crystal	case	theory	remark	result
monoclinic ZrO2	interstitial Zr, charge +3, spin 1/2, about C1 symmetry, nucleus: O with 4 Zr at 2.04 to 2.33 Å, 4.31 Å from the atom with the most spin	DD-PBE0 on HSE06 geometries	-	a_iso(¹⁷O) -0.94 MHz; oxygen-17 anisotropic hyperfine constant b, defined by A∥ = a + 2b -3.42 MHz; nuclear quadrupole coupling constant of ¹⁷O 1.30 MHz; net unpaired spin inside the atomic Voronoi polyhedron 0.025 electrons
wurtzite GaN with 41.7% Y on the cation sublattice	zero pressure, single Ga28Y20N48 SQS realization, lowest switching path found with all atoms free to move independently, 48 f.u.	GGA-PBEsol	not checked against measurements	ΔE_sw (switching barrier) 43.1 meV per formula unit